bare TiN(100), ordered monolayer of the sulfonic acid C8H18O3S (R-SO3H → RSO3* + ½ H2, R = octyl), 3.2 molecules per nm², 2 per cell by rev-vdW-DF2 → number of gauche defects in the tails 0 per cell, average number of bonds formed with the substrate 2 per molecule, avg. bond length, adsorbate O to substrate Ti 2.11 Å
bare Al(111), ordered monolayer of the thiol C10H5F17S (R-SH → RS* + ½ H2, R = 1H,1H,2H,2H-perfluorodecyl), 2.42 molecules per nm², 1 per cell by rev-vdW-DF2 → number of gauche defects in the tails 0 per cell, average number of bonds formed with the substrate 2 per molecule, avg. bond length, adsorbate S to substrate Al 2.46 Å